Calculated properties

Hf2NbVN4 [Cm], (010) surface, 7.8 Å film
functional: rMS-RPBEl
work function: 3.3 eV

Sn₅SSe₄(100) surface [No. 12], 6.0 Å film
functional: HSE12
electron affinity: 4.0 eV

Nb₅Cr₄Al [No. 123], neutral Al antisite on the Nb site (AlNb) (8-fold site), 40-atom cell
functional: r2SCAN
mean outward shift of the defect site's first shell of neighbours: 0.018 Å
largest shift of a host atom: 0.075 Å

Zr₅SnSb₂ [No. 15]
functional: N12
density of states within about 0.4 eV of the Fermi level: 0.820 states/eV per atom

ZrGe(010) surface [No. 63], 15.1 Å film
functional: HSEsol+SOC
density of states within about 0.2 eV of the Fermi level: 0.429 states/eV per atom

HfB₂ [No. 164]
functional: r2SCAN
lattice constant a: 3.136 Å
lattice constant c: 3.481 Å

β-Al2TiO5 [Cmcm], Sb substituting for Ti, 1 in 6
functional: HSE06
computed widest gap near the Fermi level: 3.597 eV
computed gap between filled and empty levels: 1.071 eV
net spin moment of the cell: 1 μB
largest spin moment on one atom: 0.361 μB

CaCu3Si4O12 [Im-3]
functional: GAM
hole mass (harmonic mean over directions): 3.175 m_e
largest spin moment on one atom: 0.553 μB

ZrTi₃V₈N₄ [No. 107]
functional: SG4
density of states within about 0.4 eV of the Fermi level: 0.815 states/eV per atom
energy of mixing from TiV2N and ZrV2N in the P4/nmm structure: 25.16 meV/atom

Sc₃RhCo₂(101) surface [No. 123], 8.9 Å film
functional: r2SCAN
remark: doubtful
work function: 3.4 eV

Gd4RhIn [F-43m], neutral Gd interstitial, 24-atom cell
functional: PBEsol
density of states within about 0.4 eV of the Fermi level: 1.395 states/eV per atom
spin polarisation near the Fermi level: -34.66 %
net spin moment of the cell: 123.3 μB
largest spin moment on one atom: 7.191 μB

ErCu2In [Fm-3m], (110) surface, 4.6 Å film
functional: PBEsol
net magnetic moment: 0.6 μB per atom

SrYAuSe3 [P21/m]
functional: r2SCAN
hole mass (harmonic mean over directions): 0.471 m_e

WFePt2 [I4/mmm]
functional: PBEsol+DMFT
largest lasting moment of a d shell in the paramagnet: 1.767 μB
largest instantaneous moment of a d shell: 2.311 μB

CeSeF [No. 129]
functional: PBEsol
volume: 19 Å³ per atom

MgV₂O₂F₈, neutral missing F atom (Va_F) (site 2 of 3) in a sheet, 26-atom cell
functional: r²SCAN+D3(BJ)-ATM
remark: doubtful
electron affinity: 6.6 eV

CoRuPt₂Ni₃ [No. 44]
functional: PBEsol+DMFT
largest lasting moment of a d shell in the paramagnet: 1.276 μB
largest instantaneous moment of a d shell: 1.774 μB
mass enhancement of the quasiparticles: 2.361

CsRbNa₂Cu₂P₂ [No. 6]
functional: r2SCAN
elastic Debye temperature: 192.8 K

HfZr₂CN₂(110) surface [No. 139], 6.9 Å film
functional: MS-B86bl
remark: doubtful: it includes the strain energy of another functional's geometry
surface energy: 1.4 J/m²

Ru₅Rh(112̄0) surface [No. 187], 8.1 Å film
functional: PBEsol
work function: 4.5 eV

BeZnSn2As4 [I-42m]
functional: PET-MAD-S 1.6 (machine-learned potential)
formation energy: -0.3 eV per atom

HfGe [No. 225]
functional: AM05
density of states within about 0.4 eV of the Fermi level: 0.278 states/eV per atom

TaMo2S6, neutral Mo vacancy (site 1 of 2) in a sheet, 27-atom cell
functional: PBEsol
density of states within about 0.4 eV of the Fermi level: 0.476 states/eV per atom

Ni₆In₂SnSb [No. 187], Co-on-Ni substitution (CoNi) (next to 2 In, 6 Ni and 3 Sb), 1 in 24
functional: r2SCAN
substitution energy: 0.6 eV